DFT results

At the PET-OMat-S+D3(BJ) (machine-learned potential) level, CdMgSe5Zn3 (space group R3m, #160) shows a G_Hill of 19.99 GPa, a Young's modulus (Voigt–Reuss–Hill average) of 53.59 GPa, an elastic stiffness coefficient c11 of 87.61 GPa, an elastic stiffness coefficient c12 of 40.55 GPa, an elastic stiffness coefficient c13 of 36.98 GPa and an elastic stiffness coefficient c33 of 101.3 GPa.